Simulation summary

DFT-PBEsol predicts that Cu2PdCa in R3m has a computed bandgap energy of 0.0 eV.
DFT-PBEsol predicts that Hf3ZrC4 in Pmmm has a B_0 of 250 GPa.